{"formula": "MgAl2O4 spinel", "sg": "Fd-3m", "case": "interstitial P", "xc": "r²SCAN", "remark": "the guest may have taken a host atom's site; this charge state isn't settled", "d_min(P–O), q = +5 [Å]": 1.53, "d_min(P–Al), q = -3 [Å]": 2.19}
{"formula": "Zn2SnO4 (zinc tin oxide)", "sg": "P4_122", "case": "substitutional P on the Sn site", "xc": "DD-RSH-CAM", "d_min(P–O), q = +1 [Å]": 1.69, "Δr(P) from the lattice site, q = +1 [Å]": 0.04}